[PBEsol] A15 V3Si [Pm-3n], -2% biaxial strain in the (001) plane: average DOS within approximately ±0.2 eV of the Fermi level = 1.298 states/eV per atom